DFT results

According to DFT (r2SCAN), P1 V3 [I-4] has a net magnetization of 0.00 μB/atom.
At the DFT (r2SCAN) level, Al2 Co11 La1 [I-42m] shows a net magnetization of 1.22 μB/atom.
According to DFT (r2SCAN), Mg3Zn2In5N5S5 [Pmc21] has a net magnetization of 0.00 μB/atom.
According to DFT (r2SCAN), Al1 Lu1 [Pm-3m] has a net magnetization of 0.00 μB/atom.